DFT results

According to LAK on r2SCAN geometries, an O atom (bonded to 2 In and 1 Zn; to 3 In without the defect; 2.59 Å from the defect) at an O vacancy holding one H (charge +1; as H on metal; the missing O was bonded to 1 In and 2 Zn; nearest metals In at 1.9 Å, Zn at 2.2 Å, Zn at 2.3 Å, Zn at 3.3 Å and In at 4.1 Å) in amorphous InGaZnO4 with a low mass density of 5.24 g cm⁻³ (remark: such values missed their lab check; a learned potential made the glass; includes a lasting rearrangement of the glass) has a quadrupole coupling C_Q of ¹⁷O of 5.61 MHz.